Calculated properties

r2SCAN gives an O atom (bonded to 2 In and 1 Ga at 1.87 to 2.14 Å) in amorphous mixed oxide of indium, gallium and zinc in the atomic proportions 4:2:3 (defect-free, quenched sample 2) (remark: such values missed their lab check; a learned potential made the glass; the sign means little, as η is near 1) an oxygen-17 quadrupolar coupling C_Q of 4.31 MHz and a quadrupole asymmetry parameter η of 0.95.
RPBE predicts that Rh (fcc) sigma-3 (112)[1-10] symmetric tilt grain boundary containing P (one solute atom per 0.71 nm²) (remark: the same calculation in r2SCAN missed its lab check) has a solute segregation energy to the lowest-energy site from a substitutional site in bulk Rh (negative if bound) of -1.40 eV.